Computed values

## pyrite-type stannic oxide, +1% uniaxial strain parallel to [111]
PET-MAD-S 1.6 (machine-learned potential) results
frequency of the lowest Γ-point optical mode (negative values denote imaginary frequencies): 107.9 1/cm

## Na4RaP2 (No. 166), -2% uniaxial strain parallel to [1-100]
HSE06 results
frequency of the lowest Γ-point optical mode (negative values denote imaginary frequencies): 54.85 1/cm

## VW3Se7Te (No. 156)
r2SCAN+D3(BJ) results
frequency of the lowest Γ-point optical mode (negative values denote imaginary frequencies): 14.97 1/cm

## Mg3Cd2Se5 (I-4m2), on the lattice of Mg3Hg2Se5
PET-MAD-S 1.6 (machine-learned potential) results
frequency of the lowest Γ-point optical mode (negative values denote imaginary frequencies): 41.13 1/cm

## Sn3S2Se4 (No. 8)
PET-OMat-S+D3(BJ) (machine-learned potential) results
frequency of the lowest Γ-point optical mode (negative values denote imaginary frequencies): 56.82 1/cm

## TaMoVCrC2 (No. 99), -1% uniaxial strain parallel to [110]
PET-OMat-S (machine-learned potential) results
frequency of the lowest Γ-point optical mode (negative values denote imaginary frequencies): 136.5 1/cm

## half-Heusler HfPtGe, at p = 10 GPa
PBEsol results
frequency of the lowest Γ-point optical mode (negative values denote imaginary frequencies): 191.2 1/cm
κ_l,avg (300 K): 24.46 W/m·K
isotropic average of the lattice thermal conductivity tensor at 300 K in the absence of isotopic disorder: 25.13 W/m·K

## c-trihafnium tetranitride, -3% uniaxial strain parallel to [110]
PBEsol results
frequency of the lowest Γ-point optical mode (negative values denote imaginary frequencies): 101.7 1/cm

## PdAl (P213), +2% biaxial strain in the (001) plane, other dimensions held
PBEsol results
frequency of the lowest Γ-point optical mode (negative values denote imaginary frequencies): 117.9 1/cm

## ordered Mg0.2Zn0.8S0.6Se0.4 (No. 160), uniaxial strain ∥ [1-100]: +3.6%, transverse dimensions constant
r2SCAN results
frequency of the lowest Γ-point optical mode (negative values denote imaginary frequencies): 40.82 1/cm

## SnCdSeTe (No. 186)
LDA results
frequency of the lowest Γ-point optical mode (negative values denote imaginary frequencies): 16.23 1/cm

## Al4SiC4 (P63mc), +1.5% biaxial strain in the (0001) plane, other dimensions held
r2SCAN results
frequency of the lowest Γ-point optical mode (negative values denote imaginary frequencies): 84.78 1/cm

## Hf2CO (No. 123)
MACE-MPA-0 (machine-learned potential) results
frequency of the lowest Γ-point optical mode (negative values denote imaginary frequencies): 116.8 1/cm

## L10 VPt, +1% uniaxial strain parallel to [001]
PBEsol+D3(BJ)-ATM results
frequency of the lowest Γ-point optical mode (negative values denote imaginary frequencies): 181.2 1/cm

## Au2Cu2SnSb (No. 107), -2% (001) biaxial strain
PBEsol results
frequency of the lowest Γ-point optical mode (negative values denote imaginary frequencies): 46.95 1/cm

## ScAgTe2 (No. 113)
r2SCAN results
frequency of the lowest Γ-point optical mode (negative values denote imaginary frequencies): 41.60 1/cm
κ_l,avg (300 K): 1.149 W/m·K
phonon thermal conductivity perpendicular to the c-axis at 300 K: 1.151 W/m·K
lattice contribution to the c-axis thermal conductivity at 300 K: 1.144 W/m·K
isotropic average of the lattice thermal conductivity tensor at 300 K in the absence of isotopic disorder: 1.151 W/m·K

## NiWO4 (nickel(II) tungstate) (No. 13), under biaxial strain of +1.5% in the (010) plane, other dimensions fixed
PBEsol results
remark: not the ground state
frequency of the lowest Γ-point optical mode (negative values denote imaginary frequencies): 91.96 1/cm

## ordered Ba0.8Ca0.2Se (No. 166), +2.25% shear, axes [0001] and [1-100]
PBEsol results
frequency of the lowest Γ-point optical mode (negative values denote imaginary frequencies): 40.35 1/cm
orientationally averaged electronic relative permittivity ε_r,∞: 5.636
polarization-averaged long-wavelength refractive index: 2.374

## HgAuBi2As2 (No. 6)
PBEsol results
frequency of the lowest Γ-point optical mode (negative values denote imaginary frequencies): 45.24 1/cm

## CdSb2PbO6 (No. 146)
PBEsol results
frequency of the lowest Γ-point optical mode (negative values denote imaginary frequencies): 71.03 1/cm
orientationally averaged electronic relative permittivity ε_r,∞: 5.941
polarization-averaged long-wavelength refractive index: 2.438

## Hg2SeTe (R3m), on the lattice of Cd2SeTe
r2SCAN results
frequency of the lowest Γ-point optical mode (negative values denote imaginary frequencies): 15.17 1/cm

## IrBiS (No. 29)
PBEsol results
frequency of the lowest Γ-point optical mode (negative values denote imaginary frequencies): 83.81 1/cm

## ordered Si0.1Ge0.9 (No. 160)
MACE-MPA-0 (machine-learned potential) results
frequency of the lowest Γ-point optical mode (negative values denote imaginary frequencies): 49.03 1/cm

## ScRhZnAu (Pmmm)
PBEsol results
frequency of the lowest Γ-point optical mode (negative values denote imaginary frequencies): 103.4 1/cm
EPC constant λ: 0.282
electronic MFP λ_e (T = 300 K): 9.800 nm